First-principles data

HSE06 predicts that SnCaSeO6 in P312 has a bulk modulus of 113 GPa.
GGA-PBEsol predicts that AlNi2Mg in Fm-3m has a bulk modulus of 134 GPa.
PET-OMat-S (machine-learned potential) predicts that InSrRb2 in P4/mmm has a bulk modulus of 7 GPa.
GGA-PBEsol predicts that Ga2PAs in P21/m has a bulk modulus of 71 GPa.
PET-MAD-S 1.6 (machine-learned potential) predicts that Ag2Ca3 in P-3m1 has a bulk modulus of 32 GPa.
AFQMC predicts that RbCaH3 in Pm-3m has a bulk modulus of 29 GPa.
GGA-PBEsol gives LaRa2AsO6 in Fm-3m a bulk modulus of 136 GPa.
PET-OMat-S (machine-learned potential) predicts that Ir2Ta in Cmcm has a bulk modulus of 276 GPa.
PET-OMat-S (machine-learned potential) gives AuYSe2 in R-3m a bulk modulus of 45 GPa.
PET-OMAD-S (machine-learned potential) gives Ca2Al4SeS7 in Pm a bulk modulus of 41 GPa.
SevenNet-0 (machine-learned potential) gives Cd2Fe3Si in R-3m a bulk modulus of 110 GPa.
GGA-PBEsol predicts that SnCoCa in P4/nmm has a bulk modulus of 57 GPa.